First-principles data

crystal & space group & method & density of states at the Fermi energy [per eV per atom] \\
\hline
Sr3In3Ga2 & Cmcm, orthorhombic & r2SCAN meta-GGA & 0.25 \\
ZrTiMo & Imma & r2SCAN meta-GGA & 1.14 \\
Sr2LaSnSe5 & Cmc2_1, orthorhombic & r²SCAN+rVV10 & 0.23 \\
K3U2HfS6 & C2/m, monoclinic & r2SCAN meta-GGA & 0.35 \\
LaPdAlN & P4/nmm, tetragonal & r2SCAN meta-GGA & 0.33 \\
V2CoAl & I4/mmm & r2SCAN meta-GGA & 0.63 \\
TaMnFeCo & F-43m & r2SCAN meta-GGA & 0.44 \\
Ba4SbI3 & P2/c, monoclinic & r²SCAN+rVV10 & 0.49 \\
TiGa3 & Pm-3m, cubic & r2SCAN meta-GGA & 0.56 \\
Mg2Ag & P-62m & r2SCAN meta-GGA & 0.32 \\
GeVO2 & C2/m, monoclinic & r²SCAN+U & 0.13 \\
Y4Fe3B6 & C2/m, monoclinic & r2SCAN meta-GGA & 0.28 \\
Sc5Hf3N8 & R-3m, rhombohedral & r2SCAN meta-GGA & 0.20 \\
AuAs3 & Pmm2 & r2SCAN meta-GGA & 0.31 \\
Pr2Al3Ge4 & Cmce & r2SCAN meta-GGA & 0.24 \\
Ni8AlP2 & Immm, orthorhombic & r2SCAN meta-GGA & 0.53 \\
Y2RhPdGa4 & Amm2, orthorhombic & r2SCAN meta-GGA & 0.51 \\
Cu3Ag & C2/m, monoclinic & r2SCAN meta-GGA & 0.29 \\
V5Zn & Cmmm, orthorhombic & r2SCAN meta-GGA & 1.21 \\
Sc3CuSi2 & Pnma & r2SCAN meta-GGA & 0.58 \\
HfTi2Si & Cmcm, orthorhombic & r2SCAN meta-GGA & 0.85 \\
Au4AlP10 & R3m, rhombohedral & r2SCAN meta-GGA & 0.27 \\
CuZn2Ga6 & R3, rhombohedral & r2SCAN meta-GGA & 0.30 \\
Ca3Pt8Ge & R3m, rhombohedral & r2SCAN meta-GGA & 0.59 \\
Ac2GeTe & R-3m, rhombohedral & r²SCAN+rVV10 & 0.050 \\
WRuZn & P4/nmm, tetragonal & r2SCAN meta-GGA & 0.27 \\
Y5AlBi2 & Pbam & r²SCAN+rVV10 & 0.54 \\
AuBe12 & I4/mmm, tetragonal & r2SCAN meta-GGA & 0.23 \\
HfTiCuZn & F-43m & r2SCAN meta-GGA & 0.67 \\
ZnIrCl6 & C2, monoclinic & r²SCAN+rVV10 & 0.59 \\
AuZn3Ga & P21 & r2SCAN meta-GGA & 0.26 \\
Y7SbSe5 & Cmcm & r²SCAN+rVV10 & 0.46 \\